First-principles data

MnN2Se2 in C2/m, spins up-up-down by rev-vdW-DF2 (remark: doubtful) -> relative total energy (ferromagnetic start = 0) 0.364 meV per Mn atom
Ge5Se7 in C2/m, No. 12, +1% uniaxial strain parallel to [100] by WC (remark: doubtful) -> average DOS within approximately ±0.4 eV of the Fermi level 0.297 states/eV per atom